formula  system  functional  remark  result
regular C-C bond with added NH near the interface of SiO2 on the polar faces of 4H-SiC (model 4)  interface 1 (SiO2 on the silicon face, (0001), of 4H-SiC), 1.1 Å into the 4H-SiC  HSE06  one site in one model; the defect moves or rebonds away from this site; a lower structure may be missing; not checked against measurements  dissociation energy into the defect plus a free NH radical (positive if bound), charge +2 conserved 3.69 eV
the reaction Al(CH3)ClI* → Al(CH3)Cl* + I* on Al/Cu-terminated η2-CuAl(001) (axes b < c < a)  -  r2SCAN+rVV10//rev-vdW-DF2  this method puts whole depositions too far uphill  reaction energy relative to isolated adsorbed species, without coadsorbate interactions 0.23 eV